Computed values

crystal, symmetry, theory, bulk modulus B [GPa]
Ni₃GeTe₂, "P6₃/mmc, no. 194", r2SCAN+rVV10, 59
LiDyPd6O8, Pm-3, r²SCAN, 181
Nb3Ru4Zn, P4/mmm, r²SCAN, 245
CoCu₃, "R3̄m, no. 166", r²SCAN, 171
NaCo2In9, P6/mmm, r2SCAN+rVV10, 57
ZnAl₃, "Pm3̄m, no. 221", r²SCAN, 89
Ac4GeTe3, Cmmm, GGA-PBEsol, 56
Zr₃InN, "Cmcm, no. 63", LDA, 145
Co₅Au₃, "Cmmm, no. 65", r²SCAN, 166
U₂RuC₂, "I4/mmm, no. 139", r²SCAN, 182
h-indium manganite, "P6₃cm, no. 185", r2SCAN+U, 185
Sc₃B₄, "R3̄m, no. 166", r2SCAN+rVV10, 140
Y₄Mg₃Rh₂, "P2/m, no. 10", r²SCAN, 51
Hf₈GeTe₇Se₃₂, "C2/m, no. 12", LDA, 36
BaPt₂In₂, "I4/mmm, no. 139", r2SCAN+rVV10, 89
Cs₂HgF₄, "I4/mmm, no. 139", r2SCAN+rVV10, 39